Simulation summary

1. TiAl3 (I4/mmm), H migration by the interstitial mechanism: PBEsol on rescaled r2SCAN geometries (remark: not checked against measurements) E$_m$ in the (001) plane (w/o ZPE) 0.47 eV, energy barrier to diffusion parallel to the (001) plane with zero-point vibrational energy from r2SCAN 0.48 eV